compound  space group  theory  computed least direct gap [eV]
K2PdP2S6  Pnma  r²SCAN+rVV10  1.41
RbYNiCl₆  P312  r²SCAN+U+rVV10  3.91